{"formula": "HfNb3PtIn", "sg": "P1, #1", "xc": "DFT-PBEsol", "average volume per atom [Å³ per atom]": 17.9}
{"formula": "ordered ZnSe0.125Te0.875", "sg": "P3m1, #156", "xc": "PET-OMat-S (machine-learned potential)", "average volume per atom [Å³ per atom]": 28.8}
{"formula": "Al4TeSeS2", "sg": "R3m, #160", "case": "at 2 gigapascals", "xc": "vdW-DF3-opt2", "average volume per atom [Å³ per atom]": 23.5}
{"formula": "ordered Hf0.75Zr0.25", "sg": "Cmmm, #65", "xc": "DFT-PBEsol", "average volume per atom [Å³ per atom]": 21.7}
{"formula": "Au2SnSb", "sg": "R-3m", "xc": "DFT (r2SCAN)", "average volume per atom [Å³ per atom]": 23.1}
{"formula": "GaAlB2P4", "sg": "Pm", "xc": "GAM", "average volume per atom [Å³ per atom]": 15.9}
{"formula": "Y2Fe2CSi2", "sg": "C2/m, #12", "xc": "mBEEF", "average volume per atom [Å³ per atom]": 15.2}
{"formula": "Ti2InC", "sg": "R3m, #160", "xc": "DFT-PBEsol", "average volume per atom [Å³ per atom]": 14.7}
{"formula": "D03-ordered Fe3Al", "xc": "DFT (r2SCAN)", "average volume per atom [Å³ per atom]": 12.1}
{"formula": "AgCuIn", "sg": "I4mm, #107", "case": "-3% equibiaxial strain in (100)", "xc": "hybrid DFT (HSE06)", "average volume per atom [Å³ per atom]": 17.0}
{"formula": "rhombohedral BiAlO3", "xc": "DFT (r2SCAN)", "average volume per atom [Å³ per atom]": 11.1}
{"formula": "Ag2CdPbO4", "sg": "I-42m", "xc": "DFT (r2SCAN)", "average volume per atom [Å³ per atom]": 17.0}
{"formula": "IrCu", "sg": "P4mm, #99", "xc": "DFT-PBEsol", "average volume per atom [Å³ per atom]": 12.9}
{"formula": "BaTl2Se4", "sg": "Cccm, #66", "xc": "TM", "average volume per atom [Å³ per atom]": 31.5}
{"formula": "Sc5GaN6", "sg": "Pmmm, #47", "xc": "DFT-PBEsol", "average volume per atom [Å³ per atom]": 10.9}
{"formula": "ordered Hf1.5Ti0.5Rh", "sg": "P4mm, #99", "case": "-2.25% equibiaxial strain in (001)", "xc": "DFT-PBEsol", "average volume per atom [Å³ per atom]": 17.1}
{"formula": "Nb3Ti4Mo", "sg": "P4/mmm, #123", "xc": "DFT (r2SCAN)", "average volume per atom [Å³ per atom]": 17.0}
{"formula": "TaNbW10", "sg": "P-1", "xc": "PET-MAD-S 1.6 (machine-learned potential)", "average volume per atom [Å³ per atom]": 16.3}
{"formula": "MgZrN2", "sg": "I41/amd, #141", "case": "-2% equibiaxial strain in (001)", "xc": "DFT-PBEsol", "average volume per atom [Å³ per atom]": 11.0}
{"formula": "CaLaPt4", "sg": "C2/m", "xc": "hybrid DFT (HSE06)", "average volume per atom [Å³ per atom]": 22.3}
{"formula": "KYIn2I3Cl3", "sg": "P1", "xc": "DFT-PBEsol", "average volume per atom [Å³ per atom]": 36.5}
{"formula": "Sn2PtS3Te3", "sg": "P3m1, #156", "xc": "r2SCAN+rVV10", "average volume per atom [Å³ per atom]": 25.7}
{"formula": "ordered In0.5Ga0.5Se", "sg": "P3m1, #156", "xc": "r2SCAN+D4", "average volume per atom [Å³ per atom]": 27.1}
{"formula": "Th4N4Br3Cl", "sg": "I4mm, #107", "xc": "PET-MAD-S 1.6 (machine-learned potential)", "average volume per atom [Å³ per atom]": 21.2}